1. Te2Br [Pnma, #62], I on the Br site (I_{Br}) (site 2 of 2), 1 in 16: BEEF-vdW substitutional energy 0.30 eV
2. SrCo2Al9 [P6/mmm, #191], Ni on the Co site (Ni_{Co}), 1 in 4: BEEF-vdW substitutional energy 0.19 eV